BaCdSbF (P4/nmm)
functional: r2SCAN+rVV10
vdW-corrected r2SCAN phonon thermal conductivity κ<sub>ph</sub> in the direction of poorest heat conduction at room temperature: 1.77 W/(m K)
Wigner coherence term as a fraction of the total lattice thermal conductivity at room temperature (r2SCAN, Boltzmann transport): 4 %
mean relative phonon linewidth at room temperature (dispersion-corrected r2SCAN): 2.8 %
r2SCAN+rVV10 anisotropy ratio (max/min) of the lattice thermal conductivity at room temperature: 1.6
mean free path above which phonons carry half of the heat at room temperature (Boltzmann transport, r²SCAN): 31.4 nm
isotopically pure average lattice thermal conductivity at room temperature (r2SCAN, BTE): 2.51 W/(m K)